Calculated properties

formula  space group  case  theory  remark  result
transition structure for RhH(SiCl3)Cl(CO) formation from RhCl(CO) and SiHCl3 by gas-phase oxidative addition  -  S = 1 pathway, step 2 of 2  ωB97X-D3(BJ)  -  magnitude of the imaginary frequency 370 cm-1; total Hirshfeld charge on the first reactant's atoms 0.09 e; net spin population on the first reactant's atoms 1.58
3C-SiC (F-43m) with Mg on 1.56% of the Si sites (7.6×10²⁰ cm⁻³)  -  periodic array of neutral dopants, at the undoped r2SCAN lattice, site symmetry -43m  r²SCAN  not checked against measurements  mean nearest-neighbor distance of Mg 2.096 Å; displacement of Mg from the lattice site 0.00 Å; magnetic moment per dopant 2 μB; mean nearest-neighbor distance of the replaced atom in the undoped host 1.887 Å
hydroxylated monoclinic HfO2(-111), with 2.3 terminal OH and 2.3 bridging OH per nm²  -  band of the Si-O stretch of O bonded to two Hf and Si (one mode per cell) at the reacting site after the step O-H* + SiMe3(NMe2) → O-SiMe3* + HNMe2, 1.3 nm² cell  rev-vdW-DF2  not checked against measurements; the product may have lower forms  infrared intensity (per cell, field normal to the surface) 180 km/mol
molybdenum  Im-3m  (100) cleavage through a layer of substitutional Li on Mo sites, Li coverage 2.52 atoms nm⁻² or 1 per 4 primitive 1×1 cells, no net cell charge, cleavage through a 1.58 Å interlayer gap  r²SCAN  r2SCAN probably overstates the clean faces' magnetism  rigid separation energy (at a rigid opening of 0.25 Å) 0.382 J/m²; rigid separation energy (at a rigid opening of 0.45 Å) 1.024 J/m²; rigid separation energy (at a rigid opening of 0.61 Å) 1.620 J/m²; rigid separation energy (at a rigid opening of 0.65 Å) 1.771 J/m²; rigid separation energy (at a rigid opening of 0.9 Å) 2.682 J/m²; rigid separation energy (at a rigid opening of 1.4 Å) 4.130 J/m²
the gas-phase protolysis Ga(C2H5)2(CH3O) + CH3OH → Ga(C2H5)(CH3O)2 + C2H6  -  -  ωB97X-D3(BJ)  -  reaction entropy at 298 K and 1 bar -11.5 J/(mol K); zero-point contribution to the reaction enthalpy 1.7 kJ/mol
cristobalite-like GeSe2  I-42d  Ni on Ge's site, in the growth that favours it most, with chemical potentials relative to the elements of -0.5 eV for Ni and -0.33 eV for Ge  r2SCAN+rVV10 with HSE06 band edges  a lower state may be missing; an unsure finite-size correction; not checked against measurements  formation energy with Fermi level at valence band top (charge -4) 9.10 eV
CH3CH2I* → C2H5* + I* on Rh(111) precovered with 9.9 F/nm²  -  slab area 1.01 × 10⁻¹⁴ cm² per cell  harmonic transition-state theory on rev-vdW-DF2  this method missed its lab check on clean surfaces' barriers; any barrier to entering the layer is left out  log10 of the reaction probability per collision from the gas (300 °C, if the layer doesn't block it) 0.0
cubic yttrium(III) oxide  Ia-3  complex of an Al dopant on an Y site and a N dopant on an O site, charge +4, C1 symmetry, atom: the defect's Al, with 3 O, 1 N and 1 Y as neighbours  r²SCAN  -  single-atom (Einstein) wavenumber (stiffest axis, with all other atoms held) 612 cm-1; single-atom (Einstein) wavenumber (middle axis, with all other atoms held) 510 cm-1; single-atom (Einstein) wavenumber (softest axis, with all other atoms held) 477 cm-1
rutile TiO2  P42/mnm  Tc on Ti's site, charge -2, spin 3/2, about Cs symmetry, nucleus: Ti with 6 O at 2.00 to 2.03 Å, 3.58 Å from the atom with the most spin  HSE06  not checked against measurements; this charge is never the stable one  quadrupole coupling eQVzz/h of ⁴⁷Ti 35.5 MHz; field-gradient asymmetry η 0.11
Hf(N(CH3)2)3Cp adsorbed on Hf/N-terminated HfN(100)  -  -  detailed balance with unit sticking on r2SCAN+rVV10//rev-vdW-DF2  the same calculation in rev-vdW-DF2 missed its lab check on binding energies; some starts fell apart, so it may be short-lived  log10 of the desorption rate constant in s⁻¹ (200 °C) -8.4; log10 of the desorption rate constant in s⁻¹ (300 °C) -3.0; log10 of the desorption rate constant in s⁻¹ (400 °C) 0.8
reaction MoH2Cp2(g) + 13/2 H2(g) + NH3(g) → MoN(s) + 2 C2H2(g) + 6 CH4(g)  -  -  optB88-vdW//rev-vdW-DF2  this method missed its lab check, putting depositions too far uphill  electronic reaction energy -3.29 eV; reaction free energy with each gas at 1 bar (200 °C) -2.79 eV; reaction free energy with each gas at 1 bar (300 °C) -2.87 eV; reaction free energy with each gas at 1 bar (400 °C) -2.92 eV
clean amorphous Al2O3 surface  -  surface O atom (bonded to 2 Al, and to Zn of the adsorbate; 0.1 Å above the adsorbate-free surface's top heavy atom; one of 2 alike) beside reacted ZnEt2 (split into C2H5Zn (on O) and C2H5 (on Al)), at a coverage of 0.90/nm²  HSE06 ΔSCF on r2SCAN+rVV10 geometries  its lab check passed, but had no case like this; one small patch, and a learned potential made the glass; other products may be lower  core-level O 1s binding energy (from the vacuum level of the adsorbate-free surface, calibrated to one measured line) 536.33 eV; core-level O 1s binding-energy shift (relative to the substrate's own line) -0.50 eV
amorphous InGaZnO4 of low density (5.53 g/cm³)  -  O atom (neighbours Zn at 1.89 Å (which has 4 O), In at 2.06 Å (6 O), In at 2.11 Å (6 O)), defect-free, quenched sample 8, 1 eV broadening, energy scale calibrated to ZnO's measured peak  r2SCAN with half a core hole  such values missed their lab check; a learned potential made the glass  onset of the O K-edge absorption (where the cross-section reaches 0.25 Mb) 531.58 eV; centroid of the O K-edge absorption (over 528 to 548 eV) 538.45 eV; peak energy of the O K-edge absorption (1st of 2 peaks) 534.4 eV; peak energy of the O K-edge absorption (2nd of 2 peaks) 538.0 eV
β-Ga2O3 (010) surface without adsorbates  -  surface O atom (bonded to H and 2 Ga; 0.1 Å below the adsorbate-free surface's top heavy atom) beside reacted H2S (split into SH (on Ga) and H (on O)), at a coverage of 0.73/nm²  r2SCAN on r2SCAN+rVV10 geometries  the surface is metastable, as it has a lower form; other products may be lower  Bader charge of O (ground state) -1.29 e; Bader charge of O (with the core hole, counting its charge) -0.80 e
clean C54-TiSi2(001)  -  Cl atom (in Cl2MoO; bonded to Mo, and to Ti of the surface; Cl-Mo 2.44 Å, Cl-surface Ti 2.58 Å) of reacted MoOCl4 (split into Cl2Mo (on Si and Ti), O (on Si and Ti) and 2 × Cl (on Ti)), at a coverage of 0.64/nm²  r2SCAN ΔSCF on r2SCAN+rVV10 geometries  its lab check passed, but had no case like this; the thin slab distorts; the surface is metastable, as it has a lower form; other products may be lower  core-level Cl 2p3/2 binding energy (from the Fermi level, calibrated to one measured line) 198.30 eV
amorphous indium gallium oxide with an atomic In:Ga ratio of 2:1  -  Ga atom (bonded to 5 O; 3.74 Å from the defect) at an O vacancy (charge 0; the missing O was bonded to 2 In and 2 Ga; nearest metals In at 1.8 Å, Ga at 1.8 Å, In at 2.1 Å, Ga at 2.3 Å and Ga at 3.7 Å)  HSE06 on r2SCAN geometries  such values missed their lab check; a learned potential made the glass  quadrupole coupling C_Q of ⁷¹Ga 16.1 MHz
an O vacancy in amorphous In-Ga-Zn oxide (In:Ga:Zn = 1:2:1)  -  171-atom sample no. 3  HSE06 (relaxed in HSE06) + transition-state theory with r2SCAN prefactors  a learned potential made the glass; not checked against measurements; corrected for the glass's own relaxation  log10 of the defect's diffusivity in cm²/s (at 100 °C, Fermi level at the conduction band minimum, with trapping at charge 0) -22.6
reaction Ru(C6H6)(chd)* → Ru(cyclo[CH2CHCHCHCHCH])(C6H6)* + H* on Ru(10-15) precovered with 1.2 chd per nm²  -  1.69 nm² cell, chd: 1,3-cyclohexadiene  r2SCAN+rVV10//rev-vdW-DF2  the same calculation in rev-vdW-DF2 missed its lab check on clean surfaces' barriers; DFT didn't follow the whole path; the clean surface's value is doubtful  energy of the transition state less that on the clean surface, both relative to the gas 0.92 eV
an extra C atom in amorphous W64B20N16  -  mean over cells, without zero-point energy  PBEsol on rescaled r2SCAN geometries  not checked against measurements; a cell of the glass isn't fully settled; the settled glass's own saddles weren't calculated, which makes the barrier unsure; an unconverged hop may be higher; a site's energy may be too low, if the glass itself settled; a most stable site has a host atom moved to another place, and a lower one may have been missed; for H in metallic glasses such barriers are mostly above the measured ones; a learned potential made the glass  activation energy of diffusion 2.81 eV
gas-phase dissociative ionization e⁻ + Y(OH)(OEt)2 → Y(OEt)2 + OH⁺ + 2 e⁻  -  -  CCSD(T)//ωB97X-D3(BJ)  not checked against measurements  thermochemical threshold energy at 0 K 18.22 eV
amorphous Si2N2O terminated with 1.7 NH2, 3.4 OH and 3.4 NH per nm²  -  O atom (bonded to C and Hf; accepting an H bond from N; one of 4 alike) of intact adsorbed Hf(OMe)4, at a coverage of 0.85/nm²  r2SCAN+rVV10  one small patch, and a learned potential made the glass; the surface is metastable, as it has a lower form  bond length O-C 1.41 Å; bond length O-Hf 1.94 Å; hydrogen-bond length from H to its acceptor (accepted from N) 2.26 Å; height above the adsorbate-free surface's top heavy atom 0.9 Å
TiSi  Pnma  interstitial In  r²SCAN  not checked against measurements; it pushes an atom of Si off its site  solution energy (against bulk In) 5.90 eV
diamond (carbon)  -  complex of a native C interstitial and a H interstitial, total magnetic moment 1 μB for q = 0 and 0 μB for q = -1  HISS  this method missed its lab check  transition level above valence band (0/-1) 4.81 eV; transition level below conduction band (0/-1) 1.21 eV
pristine Pt(111)  -  O atom (bonded to H and C) of intact adsorbed acetic acid, at a coverage of 0.94/nm²  RPBE ΔSCF on r2SCAN+rVV10 geometries  -  core-level O 1s binding energy (from the Fermi level, calibrated to one measured line) 532.95 eV